{"compound": "amorphous InGaZnO4", "system": "O atom (bonded to 2 Ga and 1 Zn at 1.83 to 2.00 Å), defect-free, quenched sample 3", "method": "LAK on r2SCAN geometries", "remark": "such values missed their lab check; a learned potential made the glass", "¹⁷O C_Q [MHz]": 5.84}